Crystal  Space group  System  Method  Result
HfGeS  P4/nmm  -  PBEsol with spin–orbit coupling  plasma energy (a) 3.6 eV; plasma energy (c) 1.3 eV
As2O5  P212121  electrons  r2SCAN with spin–orbit coupling  Seebeck coefficient at 600 K (doping 1e+18 per cm³) -470 μV/K; Seebeck coefficient at 600 K (doping 1e+19 per cm³) -275 μV/K; Seebeck coefficient at 600 K (doping 1e+20 per cm³) -108 μV/K